Computed values

Q: What does r2SCAN+rVV10 on rev-vdW-DF2 geometries give for an ordered monolayer of the carboxylic acid C13H10O2 (R-COOH → RCOO* + ½ H2, R = biphenyl-4-yl) on Mo(110) (clean surface) (remark: not checked against measurements; a small difference, which magnifies errors; at one density or more, a carboxylate has bent over, and binds through its carbon too)?
A: The reaction energy per added molecule (on going from 3.58 to 4.09 per nm², negative if favourable) is -2.1 eV.

Task: estimate the rev-vdW-DF2 result for an ordered monolayer of the phosphonic acid C4H11O3P (R-PO(OH)2 → RPO3H* + ½ H2, R = butyl) on bare CoSi2(111), ending in a Si-Co-Si trilayer (remark: not checked against measurements; a small difference, which magnifies errors; at one density or more, a packing that reacted further is lower, so the layer may not last; at one density or more, a proton has passed between the heads, so the equation gives their average form; at one density or more, includes a rearrangement of the surface).
Answer: reaction energy per added molecule (on going from 3.28 to 4.10 per nm², negative if favourable) -2.4 eV